Calculated properties

Calculations on the (Ge_Si–Si_i) defect complex in diamond cubic Si (Fd-3m, no. 227) (charge -1, spin 1/2, about Cs symmetry, nucleus: Si with 4 Si at 2.35 to 2.36 Å, 4.33 Å from the atom with the most spin, mean of 2 alike) with r2SCAN on HSE06 geometries (remark: probably depends on the cell's size; sensitive to the k-mesh) yield a net spin within the atom's Voronoi cell of 0.027 electrons.
With DD-PBE0 on HSE06 geometries, we obtain for the (O_N–V_N) defect complex in β-Si3N4 (P63/m, no. 176) (charge -1, spin 1/2, on the N site with 3 Si at a mean 1.73 Å and the N site with 3 Si at a mean 1.74 Å, about Cs symmetry, nucleus: Si with 2 N at 1.90 to 1.91 Å and 2 Si at 2.33 Å, with the most spin) a net spin within the atom's Voronoi cell of 0.604 electrons.